First-principles data

the gas-phase reaction CoCp(CO) + C6H5OH → CoH(OC6H5)Cp(CO) (second reactant: a molecular model of a phenolic hydroxyl; surface modeled: an oxidised carbon mask, or a resist) was studied in ωB97X-D3(BJ), where its entropy of activation at 298 K and 1 bar (singlet pathway, from separated reactants) equals -196.2 J/(mol K) and its vibrational zero-point component of Δ‡H on the singlet PES referenced to the separated reactants equals -5.2 kJ mol⁻¹.
the formation of Mo(SiH₃)(OH)F₄ from MoOF₄ and SiH₄ via gas-phase addition was studied in ωB97X-D3(BJ), where its entropy of activation at 298 K and 1 bar (singlet pathway, from separated reactants) equals -136.1 J/(mol K) and its vibrational zero-point component of Δ‡H on the singlet PES referenced to the separated reactants equals -0.2 kJ mol⁻¹.
Within ωB97X-D3(BJ), the gas-phase protolysis MoO2Br2 + (CH3)3CNH2 → MoO2((CH3)3CNH)Br + HBr is found to have an entropy of activation at 298 K and 1 bar (singlet pathway, from separated reactants) of -177.1 J/(mol K) and a vibrational zero-point component of Δ‡H on the singlet PES referenced to the separated reactants of -11.6 kJ mol⁻¹.
Within ωB97X-D3(BJ) (ωB97X-V for some structures), the gas-phase reaction MoOF4 + SiH3OH → Mo(OSiH3)(OH)F4 (second reactant: a molecular model of a lone silanol, in its smallest model; surface modeled: silica) is found to have an entropy of activation at 298 K and 1 bar (singlet pathway, from separated reactants) of -170.5 J/(mol K) and a vibrational zero-point component of Δ‡H on the singlet PES referenced to the separated reactants of -3.6 kJ mol⁻¹.
Within ωB97X-D3(BJ), the gas-phase reaction Si(CH3)3(NHSi(CH3)3) + Si(OH)2(OSiH3)2 → Si(CH3)3(OSi(OH)(OSiH3)2) + Si(CH3)3(NH2) (second reactant: a molecular model of a geminal silanol; surface modeled: silica) is found to have an entropy of activation at 298 K and 1 bar (singlet pathway, from separated reactants) of -236.4 J/(mol K) and a vibrational zero-point component of Δ‡H on the singlet PES referenced to the separated reactants of 13.5 kJ mol⁻¹.
the gas-phase abstraction Ir(EtCp)(chd) + H → Ir(cyclo[CH2CHCHCHCHCH])(EtCp) + H2 (chd: 1,3-cyclohexadiene) was studied in ωB97X-D3(BJ), where its ΔS‡ (298 K, 1 bar, doublet path, vs. separated reactants) equals -98.6 J/(mol K) and its ZPVE term in the enthalpy barrier for the doublet channel with respect to infinitely separated reactants equals -6.7 kJ mol⁻¹.
the gas-phase protolysis IrF6 + HCOOH → Ir(HCOO)F5 + HF was studied in ωB97X-D3(BJ), where its activation entropy at 298 K and 1 bar (from separated reactants, quartet path) equals -120.0 J/(mol K) and its zero-point contribution to the activation enthalpy (from separated reactants, quartet path) equals -11.9 kJ/mol.
the bimolecular gas-phase exchange TaCl₅ + SiH₂I₂ → TaCl₄I + SiH₂ClI was studied in ωB97X-D3(BJ), where its entropy of activation at 298 K and 1 bar (singlet pathway, from separated reactants) equals -180.2 J/(mol K) and its vibrational zero-point component of Δ‡H on the singlet PES referenced to the separated reactants equals 3.0 kJ mol⁻¹.
the gas-phase reaction Al(C₂H₅)₃ + N₂H₄ → Al(NH₂NH)(C₂H₅)₂ + C₂H₆ was studied in ωB97X-D3(BJ), where its entropy of activation at 298 K and 1 bar (singlet pathway, from separated reactants) equals -175.4 J/(mol K) and its vibrational zero-point component of Δ‡H on the singlet PES referenced to the separated reactants equals -2.4 kJ mol⁻¹.
Within ωB97X-D3(BJ), the bimolecular gas-phase exchange Ga(CH₃)₃ + SiH₂Cl₂ → Ga(CH₃)₂Cl + SiH₂ClCH₃ is found to have an entropy of activation at 298 K and 1 bar (singlet pathway, from separated reactants) of -184.9 J/(mol K) and a vibrational zero-point component of Δ‡H on the singlet PES referenced to the separated reactants of 8.3 kJ mol⁻¹.
the gas-phase reaction SiF₄ + HCOOH → SiF₃OCHO + HF was studied in ωB97X-D3(BJ), where its entropy of activation at 298 K and 1 bar (singlet pathway, from separated reactants) equals -162.8 J/(mol K) and its vibrational zero-point component of Δ‡H on the singlet PES referenced to the separated reactants equals -0.4 kJ mol⁻¹.
Within ωB97X-D3(BJ), the gas-phase abstraction Nb((CH3)3CN)(N(CH3)2)3 + H → Nb(CH3C(CH2)(CH3)N)(N(CH3)2)3 + H2 is found to have a ΔS‡ (298 K, 1 bar, doublet path, vs. separated reactants) of -81.4 J/(mol K) and a ZPVE term in the enthalpy barrier for the doublet channel with respect to infinitely separated reactants of -6.8 kJ mol⁻¹.
Within ωB97X-D3(BJ), the vapor-phase conversion of SiH₂Cl₂ and CH₃ into SiHCl₂ and CH₄ by an abstraction mechanism is found to have a ΔS‡ (298 K, 1 bar, doublet path, vs. separated reactants) of -115.6 J/(mol K) and a ZPVE term in the enthalpy barrier for the doublet channel with respect to infinitely separated reactants of 0.5 kJ mol⁻¹.
Within ωB97X-D3(BJ), the gas-phase silylation Ta(CH3)3Cl2 + Si2H6 → Ta(SiH3)(CH3)3Cl + SiH3Cl is found to have an entropy of activation at 298 K and 1 bar (singlet pathway, from separated reactants) of -198.9 J/(mol K) and a vibrational zero-point component of Δ‡H on the singlet PES referenced to the separated reactants of 17.2 kJ mol⁻¹.
Within ωB97X-D3(BJ), the bimolecular gas-phase exchange BBr₃ + SiH₃N(CH₃)₂ → BBr₂N(CH₃)₂ + SiH₃Br is found to have an entropy of activation at 298 K and 1 bar (singlet pathway, from separated reactants) of -198.3 J/(mol K) and a vibrational zero-point component of Δ‡H on the singlet PES referenced to the separated reactants of 9.9 kJ mol⁻¹.
Within ωB97X-D3(BJ), the gas-phase protolysis Rh(C2H4)2(acac) + HCOOH → Rh(C2H4)2(HCOO) + Hacac (Hacac: acetylacetone (enol), acac: acetylacetonate) is found to have an entropy of activation at 298 K and 1 bar (singlet pathway, from separated reactants) of -167.1 J/(mol K) and a vibrational zero-point component of Δ‡H on the singlet PES referenced to the separated reactants of -7.6 kJ mol⁻¹.
the gas-phase reaction Al(CH3)3 + SiF(OSiH3)3 → Al(CH3)2F + Si(CH3)(OSiH3)3 (second reactant: a molecular model of a fluoride; surface modeled: silica) was studied in ωB97X-D3(BJ), where its entropy of activation at 298 K and 1 bar (singlet pathway, from separated reactants) equals -210.8 J/(mol K) and its vibrational zero-point component of Δ‡H on the singlet PES referenced to the separated reactants equals 9.5 kJ mol⁻¹.
Within ωB97X-D3(BJ), the gas-phase silylation SiCl(CH3)3 + Si2H6 → CH3Si(CH3)2SiH3 + SiH3Cl is found to have an entropy of activation at 298 K and 1 bar (singlet pathway, from separated reactants) of -174.2 J/(mol K) and a vibrational zero-point component of Δ‡H on the singlet PES referenced to the separated reactants of 9.6 kJ mol⁻¹.
Within ωB97X-D3(BJ), the gas-phase reaction BCl₃ + NH₃ → BCl₂NH₂ + HCl is found to have an entropy of activation at 298 K and 1 bar (singlet pathway, from separated reactants) of -140.3 J/(mol K) and a vibrational zero-point component of Δ‡H on the singlet PES referenced to the separated reactants of -0.6 kJ mol⁻¹.
Within ωB97X-D3(BJ), the gas-phase reaction HfCp2Cl2 + SiH(NH2)3 → HfHCpCl2 + Si(NH2)3(cyclo[CHCHCHCHCH]) (second reactant: a molecular model of a hydride on nitride; surface modeled: silicon nitride) is found to have an entropy of activation at 298 K and 1 bar (singlet pathway, from separated reactants) of -195.1 J/(mol K) and a vibrational zero-point component of Δ‡H on the singlet PES referenced to the separated reactants of 1.3 kJ mol⁻¹.
Within ωB97X-D3(BJ), the gas-phase ligand exchange NbH3Cp2 + SiH3N(CH3)2 → NbH2(N(CH3)2)Cp2 + SiH4 is found to have an entropy of activation at 298 K and 1 bar (singlet pathway, from separated reactants) of -212.4 J/(mol K) and a vibrational zero-point component of Δ‡H on the singlet PES referenced to the separated reactants of 12.2 kJ mol⁻¹.
Within ωB97X-D3(BJ), the gas-phase protolysis Ir(EtCp)(chd) + N2H4 → Ir(NH2NH)(chd) + EtCpH (EtCpH: 1-ethylcyclopentadiene, chd: 1,3-cyclohexadiene) is found to have an entropy of activation at 298 K and 1 bar (singlet pathway, from separated reactants) of -162.4 J/(mol K) and a vibrational zero-point component of Δ‡H on the singlet PES referenced to the separated reactants of -10.3 kJ mol⁻¹.
Within ωB97X-D3(BJ), the gas-phase ligand exchange WO2Cl2 + SiH3N(CH3)2 → WO2(N(CH3)2)Cl + SiH3Cl is found to have an entropy of activation at 298 K and 1 bar (singlet pathway, from separated reactants) of -198.2 J/(mol K) and a vibrational zero-point component of Δ‡H on the singlet PES referenced to the separated reactants of 6.8 kJ mol⁻¹.
the gas-phase reaction NH3 + cyclo[OSiH2OSiH2] → NH2SiH2OSiH2OH (second reactant: a molecular model of a siloxane ring of two Si; surface modeled: silica) was studied in ωB97X-D3(BJ), where its entropy of activation at 298 K and 1 bar (singlet pathway, from separated reactants) equals -138.0 J/(mol K) and its vibrational zero-point component of Δ‡H on the singlet PES referenced to the separated reactants equals 8.7 kJ mol⁻¹.